Simulation summary

Compound & Space group & Case & Theory & Result \\
\hline
O2I & P21/c & neutral O vacancy (site 1 of 4), 24-atom cell & HISS & calculated largest eigenvalue gap in the neighborhood of the Fermi level 3.016 eV; calculated gap between the highest occupied and lowest unoccupied levels 3.016 eV \\
HoOH(110) surface & F$\bar{4}$3m & 3.7 Å thick film & BEEF-vdW & magnetic moment per atom 1.3 μB/atom \\
YScAgCu & F$\bar{4}$3m & - & GGA-PBEsol & wavenumber of the lowest-lying optical phonon at the Brillouin zone centre (negative if imaginary) 67.84 cm-1 \\
Sr$_{3}$Lu$_{4}$O$_{9}$ & R3 & - & GGA-PBEsol & hole eff. mass (directional harmonic avg.) 1.205 m_0 \\